Calculated properties

chalcopyrite BeSiAs2 [I-42d], Se substituting for As, 1 in 16
functional: HSE06 hybrid DFT
remark: doubtful: differences from other cells or methods may come from unequal k-meshes, smearings or other settings
calculated largest gap near EF: 1.348 eV
net magnetic moment of the simulation cell (spin only): 0.486 Bohr magnetons
maximum site-projected spin moment: 0.015 Bohr magnetons